Simulation summary

IrRh$_2$Sn (space group #139), Ru on the Ir site, 1 in 8 by GGA-PBEsol -> unit cell dimension a 3.960 Å, c 7.651 Å, average of the 12 shortest interatomic distances from the doping site 2.760 Å, volume change per atom -0.168 %
As$_2$In$_3$N (11$\bar{2}$0) (space group #156), 6.0 Å film by GGA-PBEsol -> average distance from each atom to its closest neighbor 2.375 Å, film thickness measured between the outermost atomic centers 4.896 Å, shortest interatomic distance 2.081 Å
Co$_3$TaTi$_2$ (space group #8) by r²SCAN+rVV10 -> density of states within about 0.4 eV of the Fermi energy 0.875 states/eV per atom
RbAuCl3 (space group C2/m) by HSE06@PBE -> calculated band gap 1.48 eV
AsIn$_2$Sb (space group #156), Zn on the In site (next to 3 As and 1 Sb), 25% Zn by GGA-PBEsol -> unit cell dimension a 4.263 Å, c 7.418 Å, average of the 4 shortest interatomic distances from the doping site 2.565 Å, volume change per atom -7.037 %
CuO (copper(II) oxide), (101) film, about 8 Å thick, with S for the outermost O by GGA-PBEsol -> average distance from each atom to its closest neighbor 1.941 Å, thickness d from the bottommost to the topmost atom 7.489 Å, minimum distance d$_{min}$ from a substitution site to any atom in the rest of the slab 2.114 Å
Sn3SiO8 (space group C2/m), neutral Sn vacancy (site 2 of 2), 36-atom cell by GGA-PBE -> mean radial shift ⟨Δr⟩ of the defect's first neighbours (negative if inward) 0.119 Å, largest displacement magnitude among host-lattice atoms 0.235 Å
Sc2Pt3Si2 (space group Pbam), (010) surface, 8.7 Å film by GGA-PBEsol -> surface energy 2.03 J/m²